Computed values

With DFT-LDA, we obtain for Hf$_6$ReW$_2$Pt$_3$ (Cmmm) a density of states N(E) averaged over approximately E$_F$ ± 0.4 eV of 0.619 states/eV per atom.
With r²SCAN+SOC, we obtain for the neutral point defect Zn$_{\mathrm{Ga}}$ in VZn$_2$Ga (P4/mmm) (supercell of 32 atoms) a density of states N(E) averaged over approximately E$_F$ ± 0.4 eV of 0.329 states/eV per atom.
Calculations on the point defect I$_{\mathrm{Te}}$ (site 1 of 2) in Sc$_4$AsTe$_3$ (I4/mmm) (1 in every 12 substituted) with r²SCAN+SOC yield a density of states N(E) averaged over approximately E$_F$ ± 0.4 eV of 0.632 states/eV per atom.
With DFT (PBEsol), we obtain for Ag$_7$AuSn (Imm2) a density of states N(E) averaged over approximately E$_F$ ± 0.4 eV of 0.269 states/eV per atom, an ω$_{max}$(Γ) of the simulation cell of 148.6 cm-1 and a mixing energy relative to Au$_8$Sn and Ag$_8$Sn in the I4/mmm structure of -18.18 meV per atom.
Calculations on a neutral Ti vacancy (8-fold site) in Ti2Pd2Ni2InAl (P-4m2) (32-atom cell) with HSE06 hybrid DFT yield a density of states N(E) averaged over approximately E$_F$ ± 0.4 eV of 0.508 states/eV per atom.
With DFT (PBEsol), we obtain for S substituting for N (site 6 of 8) in ZrTa4Nb3N8 (P3m1) (3.12% S) a density of states N(E) averaged over approximately E$_F$ ± 0.4 eV of 0.239 states/eV per atom.
Calculations on a vanadium substitutional on Ta in TiTaCo$_5$Pt (Pmm2) (1 in every 4 substituted) with r2SCAN meta-GGA yield a density of states N(E) averaged over approximately E$_F$ ± 0.4 eV of 0.811 states/eV per atom.
With DFT (PBEsol), we obtain for Pb substituting for Al in HfFePdAl (I-4m2) (1 in 8) a density of states N(E) averaged over approximately E$_F$ ± 0.4 eV of 0.574 states/eV per atom, a total spin moment m$_s$ of the cell of 0.000 μ_B and a largest on-site spin moment of 1.415 μ_B.
With DFT (PBEsol), we obtain for BaPbTa2O6 (Cmmm) a density of states N(E) averaged over approximately E$_F$ ± 0.4 eV of 0.341 states/eV per atom.
With LAK, we obtain for D022 vanadium trialuminide (I4/mmm) a density of states N(E) averaged over approximately E$_F$ ± 0.4 eV of 0.242 states/eV per atom.
Calculations on the point defect Sc$_{\mathrm{Nb}}$ in NbPt$_6$In (P4/mmm) (1 in every 4 substituted) with DFT (PBEsol) yield a density of states N(E) averaged over approximately E$_F$ ± 0.4 eV of 0.422 states/eV per atom.
With HISS, we obtain for the point defect Sb$_{\mathrm{Ge}}$ (next to 2 C and 2 Ge) in Ge$_4$SiC (I$\bar{4}$m2) (1 in every 20 substituted) a density of states N(E) averaged over approximately E$_F$ ± 0.4 eV of 0.087 states/eV per atom.
Calculations on a neutral Al-on-Co antisite in TiCoAl4 (Amm2) (36-atom cell) with HSE12s yield a density of states N(E) averaged over approximately E$_F$ ± 0.4 eV of 0.376 states/eV per atom.
With r²SCAN+rVV10, we obtain for Fe$_5$Pt$_2$PdNi$_2$ (P4/mmm) a density of states N(E) averaged over approximately E$_F$ ± 0.4 eV of 0.666 states/eV per atom, a spin polarization P close to the Fermi level of -57.53 % and a largest on-site spin moment of 3.245 μ_B.
Calculations on the point defect Mo$_{\mathrm{Zr}}$ (next to 3 C and 3 N) in Zr$_2$TiCN$_2$ (P3m1) (with 25% molybdenum) with rSCAN yield a density of states N(E) averaged over approximately E$_F$ ± 0.4 eV of 0.360 states/eV per atom.
Calculations on the point defect Br$_{\mathrm{Te}}$ in 1T-hafnium(IV) telluride (P$\bar{3}$m1) (1 in every 18 substituted) with HSE06+D3(BJ) yield a density of states N(E) averaged over approximately E$_F$ ± 0.4 eV of 0.215 states/eV per atom.
Calculations on the point defect Nb$_{\mathrm{V}}$ in VGa$_2$O$_4$ (Imma) (1 in every 4 substituted) with r2SCAN meta-GGA (remark: doubtful: the average over energy may be far from the value at the Fermi level itself, and can even change the other way) yield a density of states N(E) averaged over approximately E$_F$ ± 0.4 eV of 0.144 states/eV per atom.
With WC, we obtain for Sn$_4$GeSi$_9$ (Cm) a density of states N(E) averaged over approximately E$_F$ ± 0.4 eV of 0.172 states/eV per atom.
With r2SCAN meta-GGA, we obtain for the point defect Hf$_{\mathrm{Mo}}$ in D019 MoCo$_3$ (1 in every 6 substituted) a density of states N(E) averaged over approximately E$_F$ ± 0.4 eV of 0.679 states/eV per atom, a spin polarization P close to the Fermi level of -6.60 %, a total spin moment m$_s$ of the cell of 9.116 μ_B and a largest on-site spin moment of 0.758 μ_B.
Calculations on a neutral Ti interstitial in Ti6FeIn2 (P-62m) (27-atom cell) with TM yield a density of states N(E) averaged over approximately E$_F$ ± 0.4 eV of 1.125 states/eV per atom.
With r2SCAN meta-GGA, we obtain for the point defect Ru$_{\mathrm{Pt}}$ in RhPtNiGa (F$\bar{4}$3m) (1 in every 8 substituted) a density of states N(E) averaged over approximately E$_F$ ± 0.4 eV of 0.735 states/eV per atom, a spin polarization P close to the Fermi level of -63.42 %, a total spin moment m$_s$ of the cell of 11 μ_B and a largest on-site spin moment of 0.998 μ_B.
Calculations on the neutral point defect Ca$_{\mathrm{Y}}$ in SrCa$_2$YPt (P4/mmm) (supercell of 30 atoms) with DFT (PBEsol) (remark: doubtful: it relaxed to a cell whose proportions differ from the given one's by over 8%) yield a density of states N(E) averaged over approximately E$_F$ ± 0.4 eV of 0.767 states/eV per atom.
Calculations on the point defect Co$_{\mathrm{Ru}}$ (next to 1 In, 7 Nb and 6 Ru) in Nb$_3$Ru$_4$In (R$\bar{3}$m) (1 in every 16 substituted) with HSE12s yield a density of states N(E) averaged over approximately E$_F$ ± 0.4 eV of 0.372 states/eV per atom.
With r2SCAN meta-GGA, we obtain for Nb$_5$Ru$_6$Pt (Immm) a density of states N(E) averaged over approximately E$_F$ ± 0.4 eV of 0.680 states/eV per atom.